First-principles data

compound, case, functional, remark, result
chain-C6(ad) → CCCCC(ad) + C(ad) on ruthenium (0001), chain-C6: a chain of bare carbon atoms, harmonic transition-state theory on rev-vdW-DF2, this method missed its lab check on barriers, log10 of the rate constant of the forward reaction in s⁻¹ at 200 °C 1.3; log10 of the rate constant of the forward reaction in s⁻¹ at 300 °C 3.3; log10 of the rate constant of the forward reaction in s⁻¹ at 400 °C 4.6; log10 of the backward rate constant in site⁻¹ s⁻¹ at 300 °C and unit coverages -0.8
MoOCl₄ + Al → MoOCl₃ + AlCl reaction with all species adsorbed on Mo(110), -, harmonic transition-state theory on rev-vdW-DF2, "this method missed its lab check on barriers; the barrier may be too low, as DFT didn't follow the whole path; no saddle was found on the path", "log₁₀(k1/s⁻¹), forward step, per site with θ = 1 for each adsorbed reactant, T = 200 °C 12.5; log₁₀(k1/s⁻¹), forward step, per site with θ = 1 for each adsorbed reactant, T = 300 °C 12.7; log₁₀(k1/s⁻¹), forward step, per site with θ = 1 for each adsorbed reactant, T = 400 °C 12.8; log10 of the backward rate constant in site⁻¹ s⁻¹ at 300 °C and unit coverages 6.0"